Calculated properties

| compound | space group | case | method | remark | result | measured |
|---|---|---|---|---|---|---|
| BaCu | P6_3/mmc | - | rev-vdW-DF2 | - | ρ 4.83 g/cc; decomposition energy (negative if stable) -42 meV/atom; D(EF) 0.53 per eV per atom | - |
| Hf2PdAu3 | P4mm | - | r2SCAN | - | shear modulus of elasticity 66 GPa; Young's modulus E 176 GPa | - |
| MgCdGe2P4 | I-4 | - | Boltzmann equation in r2SCAN | - | off-diagonal share of the lattice thermal conductivity at 300 K from r2SCAN Boltzmann transport 0.53 %; lattice thermal conductivity anisotropy ratio κ_max/κ_min at 300 K (BTE, r2SCAN) 1.06; lowest principal lattice thermal conductivity at 300 K from the phonon Boltzmann equation with r2SCAN force constants 13.05 W/m·K; ⟨Γ/ω⟩ (phonon BTE, r2SCAN, 300 K) 0.73 %; mean phonon thermal conductivity at 300 K calculated with the r2SCAN functional 13.6 W/m·K | - |
| Mg2GaSbN4 | Pc | - | r2SCAN | - | formation energy from the elements -0.6 eV/atom | - |
| La4GeTe3 | I4/mmm | - | r2SCAN | - | cell volume per atom 34 Å³/atom | - |
| Ca3Ni4B4N3 | I4/mmm | - | r2SCAN, for the best-conducting or the mean polarisation | above a zero of ε1 at 1.12 eV that is too damped to count | lowest plasmon energy (best-conducting or mean polarization) 13.26 eV | - |
| In3Se2S2 | C2/m | - | PBEsol | - | formation energy from the elements -0.5 eV/atom | - |
| AgSbSiO5 | Pnna | - | r2SCAN0 | - | net magnetic moment μ 0.0 Bohr magnetons per atom | - |
| MnIrSi | Pnma | - | r2SCAN | - | calculated bandgap energy 0.0 eV | - |
| HgAu3I3 | C2/m | - | HSE06 | - | calculated bandgap energy 0.9 eV | - |
| CuAu-ordered GaAlAs2 | - | - | Boltzmann equation in r2SCAN+rVV10 | - | off-diagonal share of the lattice thermal conductivity at 300 K from r2SCAN Boltzmann transport 0.00 %; lattice thermal conductivity anisotropy ratio κ_max/κ_min at 300 K (BTE, r2SCAN) 1.17; lowest principal lattice thermal conductivity at 300 K from the phonon Boltzmann equation with r2SCAN force constants 40.15 W/m·K; ⟨Γ/ω⟩ (phonon BTE, r2SCAN, 300 K) 0.30 %; isotropically averaged lattice contribution to the thermal conductivity at 300 K (vdW-corrected r2SCAN) 44.6 W/m·K | Al0.5Ga0.5As (alloy, F-43m): thermal conductivity = 11 W/(m K) (alloy) |
| MgO | Fm-3m | temperature: 300 | Boltzmann equation in PET-OMat, on a structure that the potential relaxed and DFT didn't | - | relative weight of the Wigner coherence term in κ_lat at 300 K (BTE with an ML interatomic potential) 0.60 %; 4-phonon scattering normalised by total scattering for heat-transporting modes at 300 K (phonon Boltzmann equation, MLFF) 12.3 %; phonon mean free path at 50% cumulative lattice thermal conductivity at 300 K (BTE, machine-learning potential) 33.2 nm; MLIP lattice thermal conductivity in the a direction at 300 K from the phonon BTE 44.60 W/m·K; bb component of the lattice thermal conductivity tensor at 300 K (BTE with MLIP force constants) 44.60 W/m·K; lattice thermal conductivity along [001] at 300 K obtained by solving the BTE with MLIP force constants 44.60 W/m·K | thermal conductivity = 37.7 W/(m K) (cubic, 311 K), thermal conductivity = 36 W/(m K) (filler material) |
| Mg2SeS | R-3m | - | HSE06 | - | calculated bandgap energy 2.9 eV | - |
| Ti3W | P21/m | - | r2SCAN | - | shear modulus of elasticity 48 GPa; Young's modulus E 128 GPa | - |
| Hg3GeO4 | P1 | - | r2SCANh | - | cell volume per atom 19 Å³/atom | - |
| CaGa2N2 | R-3m | - | r2SCAN | - | r2SCAN-BTE κl ∥ a at 300 K 23.39 W/m·K; κph(300 K) parallel to b from the Peierls–Boltzmann equation at the r²SCAN level 23.39 W/m·K; c-axis lattice thermal conductivity at 300 K from the Boltzmann transport equation with r2SCAN 20.64 W/m·K; thermal-conductivity-weighted median phonon mean free path at 300 K from r2SCAN BTE calculations 50.9 nm; average lattice thermal conductivity κL at 300 K without isotope scattering (Boltzmann transport equation, r2SCAN) 23.34 W/m·K; r2SCAN BTE 4ph share of heat-carrying phonon scattering at T = 300 K 3.7 % | - |
| Zr6ZnBi2 | P-62m | - | anisotropic Eliashberg theory in PBEsol, with spin-orbit coupling | - | superconducting critical temperature from the anisotropic Eliashberg equations with spin-orbit interaction 0.0 K | - |
| TbSBr | P21/c | - | Boltzmann equation in r2SCAN+rVV10 | - | off-diagonal share of the lattice thermal conductivity at 300 K from r2SCAN Boltzmann transport 7.00 %; r2SCAN+rVV10 anisotropy ratio (max/min) of the lattice thermal conductivity at 300 K 1.69; smallest principal value of the lattice thermal conductivity tensor at 300 K from r²SCAN with van der Waals interactions 1.61 W/m·K; mean relative phonon linewidth at 300 K (dispersion-corrected r2SCAN) 2.0 %; average κL at 300 K (BTE, r2SCAN) 2.25 W/m·K | - |
| Sc2MoO6 | P4_2/mnm | - | r2SCAN, of the electrons alone, at long wavelengths | - | n_max − n_min 0.096; n 2.379 | - |
| Zr2InN MAX phase | - | - | r2SCAN | - | electrical resistivity due to phonon scattering at 300 K in the direction of highest conductivity, calculated with r²SCAN 30.47 μΩ·cm | - |
| In2Te2S | Cc | temperature: 300 | HSE06 | - | κL,c (300 K, BTE, HSE06) 3.02 W/m·K | - |
| NaGe2N3 | Cmc2_1 | - | DD-RSH-CAM with spin-orbit coupling | - | calculated DD-RSH-CAM minimum direct gap minus fundamental gap 0.11 eV | - |
| La2TmSi2 | P4/mbm | - | r2SCAN+rVV10 | - | cell volume per atom 26 Å³/atom | - |
| Ba3Mo2O7 | I4/mmm | - | HSE06 | - | calculated bandgap energy 1.4 eV | - |
| Ge4SiTe6 | Cc | - | a photodiode's simulation (drift-diffusion, with HSE06's gap and AMSET on r2SCAN's bands) | - | photodiode 3 dB bandwidth 7.36 GHz; efficiency-bandwidth product 7.36 GHz; saturation current density J_sat 1130.2 A/cm² | - |
| Pb5ZrTi4O15 | Cmm2 | - | HSE06 | - | ρ 7.55 g/cc; decomposition energy (negative if stable) 16 meV/atom | - |
| Zn5Te4S | Imm2 | - | AMSET without the carriers' screening of phonons (r2SCAN's bands fitted to HSE06's, with spin-orbit coupling) | - | relative contribution of polar optical phonons to electron scattering in the pure crystal at 900 K 94 %; n-type power factor anisotropy at 900 K (AMSET, best-axis peak over worst-axis value at the same doping) 2.1; maximum n-type power factor along the best axis at 900 K (AMSET) 6.0 μW/(cm K²); electrical conductivity at an electron concentration of 10¹⁹ cm⁻³ and 900 K (AMSET) 108 S/cm; μe (n = 10¹⁹ cm⁻³, 900 K, AMSET) 67 cm²/Vs | - |
| ScAu3 | Pmmn | - | r2SCAN | - | net magnetic moment μ 0.0 Bohr magnetons per atom | - |
| YMoF6 | R-3 | - | r2SCANh | - | highest magnetic moment on any atom 1.74 μ_B; Js 0.00 T; min(E_non-FM) − EFM -3 meV per magnetic atom | - |
| In2Se3 | Cc | - | r2SCAN+rVV10 | - | largest principal value of the r2SCAN BTE lattice thermal conductivity tensor at 300 K 2.74 W/m·K | - |
| Nd5CuBi3 | P63/mcm | (10-10) surface | r2SCAN+rVV10 | - | electron work function 3.7 eV | - |
| Mg3CdO4 | Pmn2_1 | - | derived from AMSET without the carriers' screening of phonons (r2SCAN's bands fitted to HSE06's, with spin-orbit coupling), and from the phonons' Boltzmann equation (r2SCAN) | - | ZT_max (p-type, T = 900 K, κph scaled from 300 K) 0.0268 | - |